NaBO2 (space group Pa-3) by PBE => magnetization M 0.00 Bohr magnetons per atom
Ca2Ni7ZnB2 (space group R-3m) by r2SCAN => magnetization M 0.00 Bohr magnetons per atom
LiGd2N2 (space group P4/nmm) by r2SCAN => magnetization M 0.00 Bohr magnetons per atom
NbRhSn (space group P63/mmc) by PBE => magnetization M 0.00 Bohr magnetons per atom
ScF3 (space group Cmmm) by r2SCAN+rVV10 => magnetization M 0.00 Bohr magnetons per atom
K2BaGeS4 (space group Cmc21) by PBE => magnetization M 0.00 Bohr magnetons per atom
Sc3RuC4 (space group Immm) by r2SCAN => magnetization M 0.00 Bohr magnetons per atom
(PH3Cl2)(ICl) (space group P-1) by r2SCAN+D4 => magnetization M 0.00 Bohr magnetons per atom
CrB-type TaB by PBE => magnetization M 0.00 Bohr magnetons per atom
Cr2MnB4 (space group Immm) by PBEsol => magnetization M 0.18 Bohr magnetons per atom
Mg2PtCuIn2 (space group F222) by PBE => magnetization M 0.00 Bohr magnetons per atom
Sb(NH3)Cl5 (space group Cm) by r2SCAN+D4 => magnetization M 0.00 Bohr magnetons per atom
ordered HgW0.5Mo0.5F3 (space group Fm-3m) by PBE => magnetization M 0.00 Bohr magnetons per atom
Ti6Co8Ge3Si3 (space group P3m1) by r2SCAN => magnetization M 0.00 Bohr magnetons per atom
ScAl(SH)2S2 (space group P1) by r2SCAN+rVV10 => magnetization M 0.00 Bohr magnetons per atom
MnOF (space group Cmmm) by r2SCAN+rVV10 => magnetization M 0.00 Bohr magnetons per atom
AgBaLaTe3 (space group Cmcm) by PBE => magnetization M 0.00 Bohr magnetons per atom
Li7AsF4 (space group I4/mmm) by HSE06 => magnetization M 0.00 Bohr magnetons per atom
MnFe3Si2 (space group P-3m1) by PBE => magnetization M 0.50 Bohr magnetons per atom
LaCuSn (space group P63/mmc) by r2SCAN => magnetization M 0.00 Bohr magnetons per atom
CsLi3Cl4 (space group I-4m2) by r2SCAN+rVV10 => magnetization M 0.00 Bohr magnetons per atom
BaAg4TeSe2 (space group P4/mmm) by r2SCAN+rVV10 => magnetization M 0.00 Bohr magnetons per atom
KMnTe2 (space group I-4m2) by r2SCAN+rVV10 => magnetization M 1.00 Bohr magnetons per atom
Cs2HgPdF6 (space group I4/mmm) by r2SCAN => magnetization M 0.00 Bohr magnetons per atom
In4Hf3O12 (space group R3) by PBE => magnetization M 0.00 Bohr magnetons per atom
MgMn2N3 (space group P3112) by r2SCAN => magnetization M 0.00 Bohr magnetons per atom
Ra2SbSe (space group C2/m) by r2SCAN => magnetization M 0.00 Bohr magnetons per atom
Sr2RuCu3As4 (space group C222) by r2SCAN (remark: the magnetic order is undecided) => magnetization M 0.00 Bohr magnetons per atom
Gd2ThSi6 (space group P6/mmm) by r2SCAN => magnetization M 0.00 Bohr magnetons per atom
BeAl2SeS3 (space group Ima2) by PBE => magnetization M 0.00 Bohr magnetons per atom
Ba2AsCl (space group Fd-3m) by r2SCAN+rVV10 => magnetization M 0.00 Bohr magnetons per atom
Li2MnSiO4 (space group I-42m) by r2SCAN => magnetization M 0.00 Bohr magnetons per atom